Computed values

Compound  Space group  Theory  Total magnetic moment per atom [μB/atom]
Na<sub>2</sub>TiMo<sub>2</sub>O<sub>9</sub>  P3c1, trigonal  r²SCAN  0.00
Nb2B2C  R-3m  GGA-PBE  0.00
LiZrCoH5  Imm2  r²SCAN  0.00
ScC  Immm, orthorhombic  r²SCAN  0.00
CaSb3O4Br3  I4mm  r2SCAN+rVV10  0.00
GdCoOsH<sub>6</sub>  R3m, rhombohedral  r²SCAN  0.00
MgGa(CN<sub>2</sub>)N  P3m1, trigonal  r²SCAN  0.00
RbHTeO<sub>3</sub>  P1, triclinic  r²SCAN  0.00